First-principles data

Compound & Space group & experimental value & Method & Remark & Result \\
\hline
NbSe$_2$ & C2/m & NbSe2 (P63/mmc): density = 6.3 g/cm³ & r2SCAN+D3(BJ) & doubtful: the cell's symmetry or starting geometry may have kept it from a lower structure & volumetric mass density 6.373 g/cm^3; mean NN distance 2.597 Å; a 6.025 Å; b-axis lattice constant 3.480 Å; lattice parameter c 6.235 Å; angle β between the conventional lattice vectors a and c 90.03 ° \\
ZrPtSe$_2$Te$_2$ & P$\bar{3}$m1 & - & r2SCAN+rVV10 & - & volumetric mass density 7.623 g/cm^3; mean NN distance 2.711 Å; a 3.827 Å; lattice parameter c 12.02 Å; average distance from the Zr site to its 6 nearest neighbors 2.883 Å \\
Mn$_3$WO$_8$ & P2 & - & r²SCAN & not the ground state & volumetric mass density 6.495 g/cm^3; mean NN distance 1.905 Å; a 4.500 Å; b-axis lattice constant 5.514 Å; lattice parameter c 4.912 Å; angle β between the conventional lattice vectors a and c 91.00 ° \\
TaCuAl & Imma & - & r²SCAN & - & volumetric mass density 10.50 g/cm^3; mean NN distance 2.601 Å; a 4.914 Å; b-axis lattice constant 5.048 Å; lattice parameter c 6.925 Å; average distance from the Ta site to its 16 nearest neighbors 2.936 Å \\
LuIn$_2$ & P6/mmm & - & GGA-PBEsol & - & volumetric mass density 9.553 g/cm^3; mean NN distance 3.009 Å; a 4.966 Å; lattice parameter c 3.292 Å; average distance from the Lu site to its 14 nearest neighbors 3.304 Å \\
Fe$_3$Mn & P2/m & - & GGA-PBEsol & - & volumetric mass density 8.494 g/cm^3; mean NN distance 2.400 Å; a 2.400 Å; b-axis lattice constant 3.959 Å; lattice parameter c 4.646 Å; angle β between the conventional lattice vectors a and c 99.91 ° \\
CaAg2PbSSe3 & P1 & - & GGA-PBEsol & - & volumetric mass density 6.229 g/cm^3; mean NN distance 2.584 Å; a 5.918 Å; b-axis lattice constant 6.070 Å; lattice parameter c 6.421 Å; average distance from the Pb site to its 4 nearest neighbors 2.884 Å \\
VAu$_2$ & Immm & - & GGA-PBEsol & not the ground state & volumetric mass density 15.50 g/cm^3; mean NN distance 2.747 Å; a 3.215 Å; b-axis lattice constant 3.522 Å; lattice parameter c 8.420 Å; average distance from the V site to its 12 nearest neighbors 2.843 Å \\